GaBi5 (C2/c), at 6 GPa
functional: rev-vdW-DF2
lattice constant a: 9.814 Å
lattice constant b: 12.38 Å
lattice constant c: 6.321 Å
density: 11.23 g/cm³
mean distance to the nearest neighbour: 3.079 Å

C6H16Cu2N2O12 (P-1), at 1.5 GPa
functional: r2SCAN+D3(BJ)
remark: doubtful: two programs disagree under rVV10
lattice constant a: 6.536 Å
lattice constant c: 7.719 Å
change in volume: -6.686 %